Calculated properties

- amorphous SiO_x network with stoichiometry x = 1.75 (represented by Si40O70), reaction Si-O + HCl → Si-Cl + H-O of one molecule with one Si-O bond, for cleavage of one representative 1.62 Å bond between the attacked Si, bound to 3 O and 1 Si, and the leaving O, bridging 2 Si at 156°: r2SCAN+rVV10 (remark: the glass is a bond-switching model; rough, as the saddle's unstable mode wasn't resolved) ΔZPE‡ relative to the separated gas molecule and glass host 0.05 eV
- Si40C44H60 model of a-SiC:H at 42 at% H, reaction Si-H + HBr → Si-Br + H2 of one molecule with one Si-H bond, attacked site SiH_1C_1Si_2, representative 1.48 Å bond, leaving H bound to 1 Si: r2SCAN+rVV10 (remark: the glass is a bond-switching model; the highest of 2 saddles; includes a lasting rearrangement of the glass; a higher saddle may lie on the way) ΔZPE‡ relative to the separated gas molecule and glass host 0.04 eV
- a-GeS2, reaction Ge-S + H2S → Ge-SH + H-S of one molecule with one Ge-S bond, breaking one 2.15 Å bond, chosen for its low saddle-point energy, between an attacked Ge with 3 S ligands and a leaving S linking 2 Ge at an angle of 105°: r2SCAN+rVV10 (remark: a learned potential made the glass; the attacked bond doesn't fully break) ΔZPE‡ relative to the separated gas molecule and glass host -0.01 eV, ZPE-corrected minus uncorrected reaction energy (both measured from the free gas and the empty glass) 0.06 eV
- Si32C16O48H32 model of organosilicate glass (SiCOH) in which one bridge in four is CH2, reaction Si-O + H2S → Si-SH + H-O of one molecule with one Si-O bond, site selected for a low-energy activated complex, Si–O distance 1.63 Å, first shell of 3 O and 1 C for the attacked Si and 2 Si for the leaving O, Si–O–Si = 138°: r2SCAN+rVV10 (remark: the glass is a bond-switching model; rough, as the saddle's unstable mode wasn't resolved) ΔZPE‡ relative to the separated gas molecule and glass host 0.13 eV
- otherwise clean AlN(10-10) surface, reaction Mg(C5H5)2(g) + NH2* → NH(MgC5H5)* + C5H6(g) (exchange with a surface group; the two bonds swap partners) at a surface Al atom, adjacent N-H group, surface supercell of 1.23 nm²: r2SCAN+rVV10 (remark: crowded by its periodic images) zero-point energy correction to the transition-state energy relative to the separated reactants -0.04 eV
- a-HfSiO4, reaction Hf-O + HBr → Hf-Br + H-O of one molecule with one Hf-O bond, one 1.99 Å bond chosen for a low-energy saddle point, first coordination shell 5 O around the attacked Hf and 1 Si + 1 Hf around the leaving O, whose bond angle is 109°: r2SCAN+rVV10 (remark: a learned potential made the glass; the attacked bond doesn't fully break) ΔZPE‡ relative to the separated gas molecule and glass host 0.00 eV
- a-InGaZnO4, reaction Zn-O + H2 → Zn-H + H-O of one molecule with one Zn-O bond, at one typical 2.05 Å bond of the attacked ZnO5 unit, leaving-group O attached to 2 In and 2 Zn, its other bonds at 94°, 101° and 118° to this one: r2SCAN+rVV10 (remark: a learned potential made the glass; reducing the cations instead may be far more favourable; rough, as the saddle's unstable mode wasn't resolved) ΔZPE‡ relative to the separated gas molecule and glass host 0.18 eV
- amorphous MgSiO3, reaction Mg-O + H2 → Mg-H + H-O of one molecule with one Mg-O bond, at one 2.21 Å bond picked as typical, with the attacked Mg bonded to 5 O, and the leaving O to 2 Si and 1 Mg at angles of 90° and 120° to the bond: r2SCAN+rVV10 (remark: a learned potential made the glass; other bonds change too; the highest of 2 saddles) ΔZPE‡ relative to the separated gas molecule and glass host 0.17 eV
- amorphous H12Si108 (a-Si:H, 10 at.% H), reaction Si-H + NH3 → Si-NH2 + H2 of one molecule with one Si-H bond, for a typical Si–H bond of 1.5 Å, d(Si–H) = 1.50 Å and d(Si–Si) = 2.30, 2.32, 2.32 Å at the attacked Si, departing H coordinated to 1 Si: r2SCAN+rVV10 (remark: a learned potential made the glass; some cells of the glass have a lower form; the highest of 2 saddles) ΔZPE‡ relative to the separated gas molecule and glass host 0.02 eV
- amorphous SiO2 with one OH group to six Si (modelled as Si36O75H6), reaction Si-O + HBr → Si-Br + H-O of one molecule with one Si-O bond, at one 1.61 Å bond picked as typical, with the attacked Si bonded to 4 O, and the leaving O to 2 Si at an angle of 170° to the bond: r2SCAN+rVV10 (remark: the glass is a bond-switching model; rough, as the saddle's unstable mode wasn't resolved; the attacked bond doesn't fully break; a higher saddle may lie on the way) ΔZPE‡ relative to the separated gas molecule and glass host 0.13 eV
- a-Hf2Si2O5N2, reaction Si-N + HCl → Si-Cl + H-N of one molecule with one Si-N bond, single representative site, d(Si–N) = 1.72 Å, attacked Si coordination: 2 O + 2 N, leaving N coordination: 3 Si, ∠Si–N–Si = 109° and 128° to the breaking bond: r2SCAN+rVV10 (remark: a learned potential made the glass; other bonds change too; the attacked bond doesn't fully break) ΔZPE‡ relative to the separated gas molecule and glass host 0.01 eV, ZPE-corrected minus uncorrected reaction energy (both measured from the free gas and the empty glass) 0.16 eV
- amorphous silicon nitride with excess silicon and 13 at.% incorporated H (SiN:H, simulated as Si52N56H16), reaction Si-N + HCl → Si-Cl + H-N of one molecule with one Si-N bond, single representative site, d(Si–N) = 1.75 Å, attacked Si coordination: 1 H + 3 N, leaving N coordination: 3 Si, ∠Si–N–Si = 108° and 133° to the breaking bond: r2SCAN+rVV10 (remark: the glass is a bond-switching model; the highest of 2 saddles) ΔZPE‡ relative to the separated gas molecule and glass host 0.00 eV
- a-La2Si2O7, reaction Si-O + H2S → Si-SH + H-O of one molecule with one Si-O bond, for one 1.61 Å Si–O bond chosen for a low-energy transition state, attacked Si bonded to 4 O, leaving O bonded to 1 Si and 2 La at 99° and 109° to that bond: r2SCAN+rVV10 (remark: a learned potential made the glass; other bonds change too; the attacked bond doesn't fully break) ΔZPE‡ relative to the separated gas molecule and glass host 0.04 eV, ZPE-corrected minus uncorrected reaction energy (both measured from the free gas and the empty glass) 0.17 eV
- a-SrTiO3, reaction Sr-O + H2 → Sr-H + H-O of one molecule with one Sr-O bond, one site picked for a low TS, d(Sr–O) = 2.55 Å, CN(attacked Sr) = 8 O, CN(leaving O) = 2 Ti + 2 Sr, angles to the bond at O = 99°, 118°, 155°: r2SCAN+rVV10 (remark: a learned potential made the glass; other bonds change too; reducing the cations instead may be far more favourable; the attacked bond doesn't fully break) ΔZPE‡ relative to the separated gas molecule and glass host 0.11 eV, ZPE-corrected minus uncorrected reaction energy (both measured from the free gas and the empty glass) 0.23 eV
- a-La2O3, reaction La-O + NH3 → La-NH2 + H-O of one molecule with one La-O bond, one site picked for a low TS, d(La–O) = 2.55 Å, CN(attacked La) = 6 O, CN(leaving O) = 4 La, ∠La–O–La = 89°, 94°, 122° to the bond: r2SCAN+rVV10 (remark: a learned potential made the glass; other bonds change too; the attacked bond doesn't fully break) ΔZPE‡ relative to the separated gas molecule and glass host -0.04 eV, ZPE-corrected minus uncorrected reaction energy (both measured from the free gas and the empty glass) 0.06 eV
- borosilicate glass with four B to 15 Si (modelled as Si30B8O72), reaction B-O + HCl → B-Cl + H-O of one molecule with one B-O bond, at one 1.37 Å bond picked for a low transition state, with the attacked B bonded to 3 O, and the leaving O to 1 B and 1 Si at an angle of 130° to the bond: r2SCAN+rVV10 (remark: the glass is a bond-switching model; the attacked bond doesn't fully break) ΔZPE‡ relative to the separated gas molecule and glass host 0.01 eV, ZPE-corrected minus uncorrected reaction energy (both measured from the free gas and the empty glass) 0.11 eV